orthorhombic ordered CaAl<sub>3.5</sub>Ga<sub>0.5</sub> (C222) by r2SCAN (remark: doubtful: the cell and its end members may not have kept one structure) => mixing energy relative to CaAl<sub>4</sub> and CaGa<sub>4</sub> in the I4/mmm structure 7.895 meV atom⁻¹